GeSi7Zr4 (space group Cm, no. 8) was studied in r²SCAN+SOC, where its density of states within about 0.4 eV of the Fermi level equals 0.269 states/eV per atom and its energy of mixing from ZrSi2 and ZrGe2 in the Cmcm structure equals 8.457 meV/atom. Sc6WO12 (scandium tungsten oxide) (space group R-3, no. 148) (sheared by +1.8% between the [1-100] and [0001] axes) was studied in r2SCAN meta-GGA, where its lowest optical phonon at the zone centre (negative if imaginary) equals 131.6 cm⁻¹. Within r2SCAN meta-GGA, Al4As4InSb (space group R3m, no. 160) (under biaxial strain of +0.5% in the (11-20) plane) (remark: without LO-TO splitting) is found to have a highest zone-center phonon of 376 cm⁻¹. BGaIn2P4 (space group Pm, no. 6) was studied in PET-OMat-S+D3(BJ) (machine-learned potential), where its highest zone-centre vibration of the computed cell equals 663.9 cm⁻¹. Within r2SCAN meta-GGA, GeO4Sn (space group I-4m2, no. 119) (under biaxial strain of +1% in the (001) plane) is found to have a volume of 12 Å³ per atom. Within HISS, Mg3Zr2TiPd6 (space group Immm) is found to have a density of states within about 0.4 eV of the Fermi level of 0.524 states/eV per atom. SrAuAs (space group P-6m2) was studied in vdW-DF-cx (remark: doubtful: it includes the strain energy of another functional's geometry), where its formation energy equals -0.9 eV per atom. Co2NiAl3 (space group C2/m) was studied in r2SCAN meta-GGA, where its density of states within about 0.2 eV of the Fermi level equals 0.431 states/eV per atom.